At the DD-PBE0 level, interstitial H in amorphous In-Ga-Zn-O with an In:Ga:Zn atomic ratio of 1:3:6 (154-atom model no. 8) (remark: a learned potential made the glass; the activation energy is too high, to judge by measurements) shows a long-range migration barrier from the lowest-energy site, charge state +1 of 1.29 eV. According to HSE06 (relaxed in HSE06), interstitial H in amorphous In-Ga-Zn-O with an In:Ga:Zn atomic ratio of 5:1:6 (average over samples) (remark: a learned potential made the glass; the activation energy is too high, to judge by measurements) has a long-range migration barrier from the lowest-energy site, charge state +1 of 1.17 eV. At the HSE06 hybrid DFT level, an O vacancy in amorphous InGaZnO4 of low density (5.53 g/cm³) (168-atom sample no. 5) (remark: a learned potential made the glass; not checked against measurements; corrected for the glass's own relaxation) shows a long-range migration barrier from the lowest-energy site, charge state +2 of 1.52 eV. At the r2SCAN meta-GGA level, interstitial H in amorphous In-Ga-Zn-O with an In:Ga:Zn atomic ratio of 4:1:1 (174-atom model no. 2) (remark: a learned potential made the glass; the activation energy is too high, to judge by measurements) shows a long-range migration barrier from the lowest-energy site, charge state +1 of 1.20 eV. According to HISS, interstitial H in amorphous In-Ga oxide (In:Ga = 1:1) (180-atom sample no. 8) (remark: a learned potential made the glass; the activation energy is too high, to judge by measurements; the highest saddle's energy is only estimated) has a long-range migration barrier from the lowest-energy site, charge state +1 of 1.75 eV. At the r2SCAN meta-GGA level, V_O in a-In-Ga-Zn-O (In:Ga:Zn = 2:1:2) (161-atom model no. 7) (remark: a learned potential made the glass; not checked against measurements) shows a long-range migration barrier from the lowest-energy site, charge state +2 of 1.32 eV. At the r2SCAN meta-GGA level, V_O in amorphous In-Zn-O (In:Zn = 2:1 at. ratio) (168-atom model no. 3) (remark: a learned potential made the glass; not checked against measurements; corrected for the glass's own relaxation; a lower path may be missing) shows a long-range migration barrier from the lowest-energy site, charge state +2 of 1.20 eV. According to DD-PBE0, amorphous gallium zinc oxide (Ga:Zn = 5:1 in atomic ratio) with interstitial hydrogen (174-atom model no. 4) (remark: a learned potential made the glass; the activation energy is too high, to judge by measurements) has a long-range migration barrier from the lowest-energy site, charge state +1 of 1.70 eV.